Calculated properties

Formula, Space group, System, Method, Remark, Result
A-La2O3, -, "substitutional iron on the lanthanum site (Fe_La), defect charge 0, electron spin 5/2, point symmetry close to C_3v", PBEsol on HSE06 geometries, -, N↑ − N↓ summed over all Fe atoms 3.90 electrons; N↑ − N↓ summed over all La atoms 0.08 electrons; N↑ − N↓ summed over all O atoms 1.02 electrons
"hydroxylated α-cristobalite SiO2(101) (single silanols, 4.9 OH/nm²)", -, "band of the C-C stretch of CH bonded to two C and Ir (mixed with the scissor of CH2 bonded to two C; bend of CH bonded to two C and Ir; one mode per cell) at the reacting site after the step O-H* + Ir(MeCp)(chd) → O-Ir(chd)* + MeCpH (chd = 1,3-cyclohexadiene), 1.6 nm² supercell", r2SCAN+rVV10, not checked against measurements; the product may have lower forms, IR intensity per cell with the field normal to the surface 0.8 km/mol
SiH2I2* dissociation to SiH2I* + I* on the (112) face of Si-terminated tetragonal MoSi2 carrying 4.0 PF3 per nm², -, 1.24 nm² surface supercell, harmonic transition-state theory on RPBE//rev-vdW-DF2, "the surface itself rearranges; the layer rearranges into a lower form than its reference; an adsorbed state may be short-lived; the layer has a lower arrangement that the search missed; counts from the reactant's rearranged layer; the top may be too high, as its layer is in a higher form than the reactant's; the search may have missed a lower arrangement of the layer; only an estimate, as no saddle converged; the reactant is unbound in this method, so this means little", "log10(k_1/s⁻¹), forward step, T = 200 °C 1.9; log10(k_1/s⁻¹), forward step, T = 300 °C 3.6; log10(k_1/s⁻¹), forward step, T = 400 °C 4.7"
gas-phase conversion of SiF(OCH3)3 to Si(OCH3)4 via protonolysis by CH3OH with release of HF, -, -, transition-state theory with Eckart tunneling on ωB97M-V//ωB97X-D3(BJ), this method missed its lab check on rates, base-10 logarithm of the high-pressure-limit probability of reaction per collision at 100 °C -18.5; base-10 logarithm of the high-pressure-limit probability of reaction per collision at 200 °C -15.8; base-10 logarithm of the high-pressure-limit probability of reaction per collision at 300 °C -14.0; base-10 logarithm of the high-pressure-limit probability of reaction per collision at 400 °C -12.7
amorphous 4:1:1 indium-gallium-zinc oxide, -, "O atom (bonded to 3 In and 1 Zn at 2.02 to 2.28 Å), pristine structure from quench run 6", r2SCAN with semicore states, such values missed their lab check; a learned potential made the glass, ¹⁷O quadrupole coupling C_Q (eQV_zz/h) 2.75 MHz
amorphous 2:3:1 indium-gallium-zinc oxide, -, "In atom (bonded to 5 O; 3.95 Å from the defect) at an O vacancy (charge 0; the missing O was bonded to 1 In and 2 Ga; nearest metals Ga at 1.7 Å, Ga at 1.8 Å, In at 2.6 Å, In at 3.2 Å and Zn at 3.5 Å)", LAK on r2SCAN geometries, "such values missed their lab check, which had only other elements; a learned potential made the glass", indium-115 quadrupolar coupling C_Q -246 MHz
SiH2I2* on rutile TiO2(110) chlorinated with 2.6 on-top and 2.6 bridging Cl per nm², -, associative (non-dissociative) adsorption at 0.87 nm⁻², RPBE-D3//r2SCAN+rVV10, not checked against measurements; depends on the slab's thickness, "electronic adsorption energy ΔE_ads, exothermic negative -0.68 eV"
amorphous GaZnO_x (Ga/Zn = 5/1), -, "O atom (bonded to 3 Ga; to 4 Ga without the defect; 2.64 Å from the defect) at an O vacancy with one H 2.8 Å away (charge -1; as H on metal; the missing O was bonded to 3 Ga; the metals nearest to the vacant site are Ga at 1.5 Å, Ga at 1.6 Å, Ga at 2.3 Å, Ga at 2.9 Å and Ga at 3.1 Å)", DFT-r2SCAN, "not checked against measurements; a learned potential made the glass; metals trap two of the electrons; without the cell's charged background, about 0.2 eV higher per unit of positive charge; with the core hole its sign may differ", initial-state O 1s binding energy relative to the average for oxygen in the defect-free film 0.04 eV; initial-state ΔBE(O 1s) vs. the same atom without the defect 0.08 eV
gas-phase conversion of BCl2NH2 to BCl(NH2)2 via protonolysis by NH3 with release of HCl, -, -, r2SCAN-D4//ωB97X-D3(BJ), -, 298 K reaction enthalpy -13.4 kJ/mol
the aqueous oxidation of the Si-Si bond of Si(BH3⁻)(SiH3)(OH)-SiH3 (a cluster model of silicon with boron) by H2O2, -, "3 further explicit waters, etchant at 1 mol/L, a second alternative to the lowest path found, multistep oxidation", ωB97M-V/SMD//B3LYP-D4, "this method missed its lab check; rough, as a constrained structure stands in for a saddle", Gibbs energy of activation at 25 °C taken as the largest increase from the reactants or any preceding minimum 133.7 kJ/mol
"NH2- and NH-covered beta-phase Si3N4(0001) (6.0 and 6.0 per nm², respectively)", -, "O atom (in C3NiO3; bonded to C; one of 3 alike) of the adsorbed product of the step Ni(CO)4 → Ni(CO)3* + CO, adsorbed at an areal density of 0.67/nm²", r2SCAN+rVV10, the product may have lower forms, bond length d(O-C) 1.15 Å; height above the topmost non-hydrogen atom of the adsorbate-free surface 3.0 Å
a 5-layer stack of InSe in AbbA BccB CaaC AbbA CaaC stacking, -, "sites lettered from the bottom, anions in capitals", rev-vdW-DF2, not checked against measurements; sensitive to the choice of valence shells, interlayer binding energy per interface 15.87 meV Å⁻²
"TiO2-terminated tetragonal SrTiO3(001), initially clean, with 9.9 HF nm⁻² adsorbed", -, "removal of one surface atom as TiF4(g), surface unit cell of 1.21 nm²", RPBE//r2SCAN+rVV10, "not checked against measurements; a rebuilt layer, which a real surface needn't reach; an upper bound", "ΔE_rem (minimum over sites found, any ligands supplied by the surface) 2.50 eV"
clean (001)-oriented slab of monoclinic ZrO2, -, "etch step COF2(g) → COF (on 1 O and 1 Zr) + F (on 2 Zr), with the surface's Zr-O and Zr-O formed, and Zr-O parted (COF2 breaking its C-F bond), surface unit cell of 1.07 nm²", ωB97M-V//r2SCAN+rVV10, "not checked against measurements; the surface is metastable, as it has a lower form", "adsorption energy E_ads prior to reaction, with negative values for exothermic adsorption -0.70 eV; reaction energy from the separated reactants to the product -3.85 eV"
AlCl3 adsorbed on Al-terminated θ-CuAl2(001) precovered with 3.8 (Cp) per nm², -, 1.83 nm² surface supercell, r2SCAN+rVV10//rev-vdW-DF2, the same calculation in rev-vdW-DF2 missed its lab check on clean surfaces; the surface itself rearranges; the search may have missed a lower arrangement of the layer; the clean surface's cell may differ in width; it binds differently on the clean surface, "E_ads − E_ads(clean surface), positive if weaker 0.39 eV"
ScAl, Pm-3m, "substitutional yttrium on the scandium site (Y_Sc), chemical-potential range limited by precipitation of the pure elements or by vacancies forming spontaneously, without other compounds as competing phases", PBEsol on r2SCAN geometries, not checked against measurements, heat of solution of bulk yttrium at the Sc-rich limit 0.23 eV; heat of solution of bulk yttrium at the Al-rich limit -0.70 eV
the reaction Si3H8* → SiH3SiH2* + SiH3* on Si-terminated Mo3Si(110) precovered with 17.0 O per nm², -, 1.35 nm² cell, optB88-vdW//rev-vdW-DF2, "the same calculation in rev-vdW-DF2 missed its lab check on clean surfaces' barriers; the layer has a lower arrangement that the search missed; the surface itself rearranges; the program warned about an electronic state; counts from the reactant's rearranged layer; the top may be too high, as its layer is in a higher form than the reactant's; the search may have missed a lower arrangement of the layer; may include a further rebuilding of the surface; no saddle, and the path may rise further", E_max(proposed path) − E(gas-phase reactant) 2.23 eV
amorphous 3:2:1 indium-gallium-zinc oxide, -, "mean spectrum of 8 random O atoms, quenched structure 1, no defects, broadening of 1 eV, energy axis shifted so the ZnO peak matches experiment", LAK with a full core hole on r2SCAN geometries, not checked against measurements; a learned potential made the glass, cross section at the 1st of 2 maxima in the O K-edge NEXAFS spectrum 0.81 Mb; O K-edge XAS peak cross-section (peak 2 of 2) 0.73 Mb
an O vacancy in amorphous In-Ga-Zn oxide (In:Ga:Zn = 5:1:3), -, mean over 4 sites with 3 In + 1 Zn around the O site, DFT-HSE06, "a learned potential made the glass; not checked against measurements; the RPA puts such levels lower in energy; leaves out sites that trap nothing; some of its traps are shallow in r2SCAN, and may ionise in a larger cell", "charge-state transition level (2+/0) under the CBM -0.44 eV; E_CBM − ε(+2/0), with any energy-lowering hop made in each charge state -0.65 eV"
"7.6×10²⁰ cm⁻³ O-doped SiC (polytype 3C, F-43m, Si-site dopant fraction 1.56%)", -, "neutral dopant superlattice, r2SCAN cell parameters of the undoped host, mm2 (C_2v) symmetry at the dopant, SOC excluded", LAK on r2SCAN geometries, not checked against measurements, "valence-band shift ΔE_v relative to the undoped crystal, aligned at the host cores 0.018 eV; retained spectral weight at the valence band maximum (VBM) 89 %; oxygen character of the valence band edge 3.6 %; energy of the minority-spin valence band edge relative to the majority-spin edge 0.024 eV; doping-induced conduction band edge shift (aligned at the host cores) 0.089 eV; retained spectral weight at the conduction band minimum (CBM) 95 %"
gaseous Ni(OH), -, name: hydroxonickel, binary-encounter-Bethe (BEB) theory on G0W0 levels//ωB97X-D3(BJ), not checked against measurements, total ionisation cross section σ_ion for 70 eV electrons 6.53 Å²; total ionisation cross section σ_ion for 100 eV electrons 6.80 Å²; total ionisation cross section σ_ion for 200 eV electrons 6.26 Å²; total ionisation cross section σ_ion for 500 eV electrons 4.32 Å²; total ionisation cross section σ_ion for 1000 eV electrons 2.83 Å²
amorphous In-Ga-Zn oxide (In:Ga:Zn = 4:2:3), -, "In atom (neighbours O at 2.09, 2.10, 2.11, 2.13 and 2.21 Å; nearest metal Zn at 2.97 Å; 5.12 Å from the defect) at an O vacancy holding one H (charge 0; as H on metal; the missing O was bonded to 1 In, 1 Ga and 2 Zn; nearest metals Zn at 1.8 Å, Ga at 1.9 Å, Zn at 2.1 Å, In at 2.6 Å and Zn at 3.3 Å)", DFT-r2SCAN, a learned potential made the glass; it may ionize in a larger cell; this form is never the stable one in HSE06, s-orbital spin population in the atom's PAW sphere 0.008 electrons; on-site p spin magnetisation within the PAW radius 0.002 electrons; d-projected spin population within the atomic PAW sphere 0.000 electrons
4H-SiC, -, "substitutional scandium on the silicon site (Sc_Si), 4H polytype, charge 0, spin 1/2, on the quasi-cubic site of Si, about Cs symmetry, nucleus: C with 3 Si at 1.86 to 1.88 Å and 1 Sc at 2.16 Å, with the most spin", PBEsol on HSE06 geometries, -, A_iso(¹³C) 29.8 MHz; ¹³C anisotropic hyperfine parameter b (A∥ = a + 2b) 31.1 MHz; Voronoi spin population of the atom 0.327 electrons
"SiH4(ad) → SiH3(ad) + H(ad) on RuSi(110) (CsCl prototype, Ru/Si-terminated) with PF3 precoverage 3.1 nm⁻²", -, 0.97 nm² surface supercell, RPBE//rev-vdW-DF2, not checked against measurements, "surface reaction energy ΔE, each adsorbate in its own cell -0.09 eV"